{"compound": "NiTi3S6", "space_group": "R-3", "method": "r2SCAN", "interband ε2 at 0.5 eV": 29, "interband ε2 at 0.75 eV": 16, "interband ε2 at 1 eV": 11, "interband ε2 at 1.25 eV": 12, "interband ε2 at 1.5 eV": 13, "interband ε2 at 2 eV": 9.4}
{"compound": "Co₂HoGe₂", "space_group": "I4/mmm", "method": "r2SCAN", "interband ε2 at 3 eV": 11, "interband ε2 at 5 eV": 8.9}